Calculated properties

[HSE06 hybrid DFT] BaAg2S2 in P-3m1: theoretical minimum direct band gap = 2.00 eV
[r2SCAN+rVV10] cesium sodium bismuth bromide Cs2NaBiBr6 in I4/m: enthalpy of formation = -1.56 eV atom⁻¹
[r2SCAN meta-GGA] holmium bismuth telluride HoBiTe3 in R3c (remark: 4f moments left out): magnetic moment per atom = 0.00 Bohr magnetons per atom
[r2SCAN meta-GGA] TiV2B4C in R-3m: enthalpy of formation = -0.81 eV atom⁻¹
[r2SCAN meta-GGA] magnesium scandium sulfide MgSc2S4 in P-3m1: magnetic moment per atom = 0.00 Bohr magnetons per atom
[r2SCAN meta-GGA] Ca-Sc compound CaSc2 in I4/mmm: magnetic moment per atom = 0.00 Bohr magnetons per atom
[r2SCAN meta-GGA] Sr2GaSbO6 in R-3: electron band mass = 0.32 m_e
[PET-MAD, harmonic, on a structure that the potential relaxed and DFT didn't] Pt-Au-Zn compound Pt3AuZn4 in I4/mmm: lowest Γ-point optical phonon frequency from a machine-learned potential (negative if imaginary) = 37 cm⁻¹, highest Γ-point phonon frequency without LO-TO splitting (machine-learning potential) = 208 cm⁻¹, lowest phonon frequency at cell-doubling wavevectors from a machine-learning potential (negative if imaginary) = 50 cm⁻¹, largest imaginary phonon frequency from a machine-learning potential (given as negative, 0 if none) = 0 cm⁻¹, maximum phonon frequency (machine-learning potential) = 216 cm⁻¹, average phonon frequency from a machine-learning interatomic potential = 129 cm⁻¹
[DD-r2SCANH with spin-orbit coupling] Na3Ca2SbO6 in C2/m: DD-r2SCANH minimum direct gap minus fundamental gap = 0.21 eV
[r2SCAN meta-GGA] lanthanum nickel iodide La2Ni2I in Ama2: electrical resistivity of a square nanowire 8 nm wide at 300 K (r2SCAN) = 112.0 μΩ-cm
[DFT (PBEsol)] Cu2SbSe4 in I-42m: average volume per atom = 23.1 Å^3/atom
[r2SCAN meta-GGA] Ag28O9 in P-42m, wavelength: 555, thickness: 200: CIE b* = 12, chroma = 17, solar absorption efficiency of a flat surface = 58 %, visible light transmittance of a film 200 nm thick = 1 %, spectral bandwidth of optical hyperbolicity = 0.31 eV, polarization-dependent reflectance difference (555 nm) = 23 points
[r2SCAN meta-GGA] strontium arsenide Sr2As in R-3m: intrinsic resistivity at 300 K = 60.2 μΩ-cm
[r2SCAN meta-GGA] NaB2AsO6 in Fdd2: magnetic moment per atom = 0.00 Bohr magnetons per atom
[r2SCAN+rVV10] indium vanadium oxide InVO4 in Cmm2, no spin: density = 5.45 g/cc, E_coh per atom = 5.42 eV atom⁻¹ [observed: InVO4 (phase not stated): density 4.61 g/cm³ (crystalline phase)]
[DFT (PBEsol)] Tl2CdSiTe4 in I-42m: enthalpy of formation = -0.24 eV atom⁻¹
[r2SCAN meta-GGA] lanthanum gallium oxide LaGaO3 in Imma: density = 7.23 g/cc, ΔE vs. competing phases = -15 meV atom⁻¹, E_coh per atom = 6.02 eV atom⁻¹ [observed: LaGaO3 (perovskite, Pnma): density 7.208 g/cm³ (from unit-cell volume)]
[r2SCAN meta-GGA] LaSiH in Cmcm: enthalpy of formation = -0.81 eV atom⁻¹
[DFT (PBEsol)] lead magnesium tantalum oxide PbMgTa2O6 in R3: magnetic moment per atom = 0.00 Bohr magnetons per atom
[r2SCAN+rVV10] Sr3Mn4Hg2P6 in C2/m: electron effective mass for density of states calculations = 2.39 m_e, electron effective mass in the lightest direction = 1.01 m_e, effective electron mass m_n* in the direction of largest mass = 1.64 m_e, interband spacing to the next-higher band at the electron band edge = 0.02 eV, valence-band DOS effective mass = 0.58 m_e, m_h* along the lightest direction = 0.16 m_e
[r2SCAN meta-GGA] Sb2(AsO4)(PO4) in P21/m: magnetic moment per atom = 0.00 Bohr magnetons per atom
[r2SCAN+D4, averaged at 300 K] ZrAsBr in Pmmn: average effective mass of holes = 0.28 m_e
[r2SCAN meta-GGA] titanium tantalum boride TiTaB in Fmmm: magnetic moment per atom = 0.00 Bohr magnetons per atom
[r2SCAN meta-GGA] cobalt telluride CoTe2 in P-3m1: intrinsic resistivity at 300 K = 26.6 μΩ-cm
[r2SCAN meta-GGA] Sc-Pt compound Sc4Pt3 in P4/mmm: solar absorption efficiency of a flat surface = 39 %, plasmonic FOM (−Re ε/Im ε) at 633 nm = 1.02, reflectance at 633 nm = 67 %, visible light transmittance of a film 10 nm thick = 49 %
[r2SCAN meta-GGA] lead mercury oxide PbHgO3 in R-3c: bulk elastic modulus = 134 GPa
[r2SCAN, for the best-conducting or the mean polarisation] Li-Mg-Ga compound LiMgGa2 in I4/mmm: lowest plasmon energy (best-conducting or mean polarization) = 13.32 eV
[r2SCAN meta-GGA] Sr2(TeO3)Br2 in P1: magnetic moment per atom = 0.00 Bohr magnetons per atom
[r2SCAN+D4] HgAsO3 in P-31m: density = 6.89 g/cc, ΔE vs. competing phases = -16 meV atom⁻¹
[r2SCAN+rVV10] Ca-Pd-Al compound CaPd2Al3 in P6/mmm: enthalpy of formation = -0.74 eV atom⁻¹
[rev-vdW-DF2] Th-Ru compound ThRu in Cmcm: density = 12.48 g/cc, Fermi-level density of states = 0.61 per eV per atom
[a learned potential, on a structure that the potential relaxed and DFT didn't] Ho3Mg2C2N2 in R-3m: MLIP-relaxed volume (no DFT relaxation) = 14.26 Å^3/atom, energy of formation ΔE_f from a machine-learned interatomic potential at the geometry optimized with that potential rather than DFT = -0.793 eV atom⁻¹, energy relative to competing phases from a machine-learning potential, on a geometry optimized with the potential but not with DFT = 183 meV atom⁻¹